DFT results

Si(111) with a monolayer of H (one on each outermost Si atom), etch step (*Si)GeH3 + HF(g) + H2O(g) → *SiH + GeH3F(g) + H2O(g) (HF breaking the last Ge-Si back bond, with H2O as the proton's relay), 1.15 nm² cell by RPBE//r2SCAN+rVV10 (remark: not checked against measurements) => energy of co-adsorption of both molecules prior to reaction (exothermic negative) -0.21 eV, net energy change from isolated reactants to isolated products -0.22 eV, ΔE_rxn from isolated reactants to adsorbed products (before desorption) -0.13 eV, desorption energy E_des of both gas-phase products -0.09 eV
β-phase Si₃N₄(0001) with mixed surface termination, 6.0 NH₂ plus 6.0 NH per nm², etch step (*N)2(*NH)Si(NH2) + HF(g) + NH3(g) → (*N)2SiF(NH2)···*NH2 + NH3(g) (HF adding across the Si-N back bond (to *NH), with NH3 as the proton's relay), 1.50 nm² cell by ωB97M-V//r2SCAN+rVV10 with a CCSD(T) cluster correction (remark: not checked against measurements) => E_ads of both molecules together before reaction (negative if bound) -1.06 eV, energy of reaction between the separated reactants and the separated products 0.38 eV, energy of reaction from the isolated reactants to the adsorbed products, without desorption 0.08 eV, product desorption energy 0.30 eV
amorphous SiO₂ terminated with free OH groups at 1.4 per nm², etch step (*O)3Si(OH) + HF(g) + H2O(g) → (*O)2SiF(OH) + *OH + H2O(g) (HF breaking the Si-O back bond, with H2O as the proton's relay), at the Si that starts bonded to O at 1.62, O at 1.63, O at 1.65 and O at 1.66 Å, whose 1.66 Å bond breaks, 1.45 nm² cell by HSE06-D3(BJ)//r2SCAN+rVV10 (remark: not checked against measurements; a lower adsorbed state, with the proton already passed, may exist; one patch of a glass that a learned potential made; one site of one small amorphous model; the surface is metastable, as it has a lower form) => energy of co-adsorption of both molecules prior to reaction (exothermic negative) -1.16 eV
dimer-reconstructed (100) face of Si₀.₅Ge₀.₅ with OH bound to each dimer's silicon atom and H to its germanium partner, alternating sides along the row, etch step (*Ge)(*GeH)(*Si)Si(OH) + HF(g) + HF(g) → (*Ge)(*Si)SiF(OH) + *GeH2 + HF(g) (HF breaking the Si-Ge dimer bond, with a second HF as the proton's relay), at the Si that starts bonded to O at 1.66, Si at 2.36, Ge at 2.40 and Ge at 2.46 Å, whose 2.46 Å bond breaks, 1.22 nm² cell by rev-vdW-DF2//r2SCAN+rVV10 (remark: not checked against measurements; one random arrangement of the alloy) => energy of co-adsorption of both molecules prior to reaction (exothermic negative) -1.17 eV, net energy change from isolated reactants to isolated products -1.29 eV, ΔEr for the most favorable site identified (isolated reactants → isolated products) -1.38 eV, ΔE_rxn from isolated reactants to adsorbed products (before desorption) -1.74 eV, desorption energy of the gas-phase product 0.45 eV
hydroxylated (-111) surface of monoclinic HfO₂, with 2.3 terminal OH, 2.3 bridging OH and 2.3 H₂O per nm², etch step *Hf + *OH + HF(g) + H2O(g) → *Hf-F + H2O(g) + H2O(g) (HF turning OH into H2O, with H2O as the proton's relay), 1.31 nm² cell by r2SCAN+rVV10 (remark: not checked against measurements) => E_ads of both molecules together before reaction (negative if bound) -1.84 eV, energy of reaction between the separated reactants and the separated products -0.33 eV, E_rxn at the best site found, isolated reactants to isolated products -0.50 eV, energy of reaction from the isolated reactants to the adsorbed products, without desorption -2.30 eV
4H-SiC(0001), with one OH on each top Si atom, etch step (*C)3Si(OH) + HF(g) + HF(g) → (*C)3SiF + HF(g) + H2O(g) (HF replacing OH, with a second HF as the proton's relay), 0.98 nm² cell by rev-vdW-DF2//r2SCAN+rVV10 (remark: not checked against measurements; on the hexagonally stacked one of this polytype's two terraces) => E_ads of both molecules together before reaction (negative if bound) -0.95 eV, energy of reaction between the separated reactants and the separated products -0.14 eV, energy of reaction from the isolated reactants to the adsorbed products, without desorption -1.15 eV, desorption energy of the two gaseous products together 1.01 eV